First-principles data

## wurtzite AlN (space group P63mc), Ge on Al's site next to Ti on Al's site, charge -1, spin 1/2, about Cs symmetry, nucleus: Al with 4 N at 1.80 to 1.91 Å, 3.05 Å from the atom with the most spin, mean of 2 alike
PBEsol on HSE06 geometries results
quadrupole coupling constant CQ(²⁷Al): -6.25 MHz
spin-up minus spin-down electron count in the atom's Voronoi cell: 0.004 electrons

## sapphire (alumina), C_Al–Si_Al, charge -1, spin 1/2, about C1 symmetry, nucleus: Al with 6 O at 1.83 to 2.10 Å, 3.13 Å from the atom with the most spin
r²SCAN on HSE06 geometries results
quadrupole coupling constant CQ(²⁷Al): 4.82 MHz
spin-up minus spin-down electron count in the atom's Voronoi cell: 0.005 electrons